Computed values

| formula | symmetry | case | functional | result |
|---|---|---|---|---|
| ordered TaW₄.₅Mo₀.₅ | P-3m1 | +1.6% (11-20) biaxial strain | MS-PBEl | density of states within about 0.4 eV of the Fermi energy 0.395 states/eV per atom |
| In3 Rh2 Ru1 | I4/mmm | +0.75% (001) biaxial strain | r2SCAN | density of states within about 0.4 eV of the Fermi energy 0.309 states/eV per atom; E_strain 1.362 meV/atom; mean in-plane stress (negative in compression) 1.895 GPa |